First-principles data

Within r2SCAN + T-matrix and Boltzmann transport, the B_N defect in β-trisilicon tetranitride (N 2c site on the threefold axis, neutral charge state, B relaxed off-site, defect concentration 1 × 10²⁰ cm⁻³) (remark: this method missed its lab check; this method makes the pure crystal's conductivity far too high) is found to have a lattice thermal conductivity at 300 K (perpendicular to c) of 99.3 W/(m K) and a lattice thermal conductivity at 300 K (along c) of 200 W/(m K).